ZnO (zinc oxide), Zn-site K, charge 0, spin 1/2, about Cs symmetry, nucleus: Zn with 4 O at 1.95 to 1.98 Å, 3.32 Å from the atom with the most spin by hybrid DFT (HSE06) (remark: the isotropic part lacks core polarization) -> zinc-67 hyperfine interaction along the principal axis of weakest coupling -2.15 MHz, principal component of A(⁶⁷Zn) with the second-largest absolute value -2.34 MHz, ⁶⁷Zn principal hyperfine coupling constant (largest in magnitude) -2.51 MHz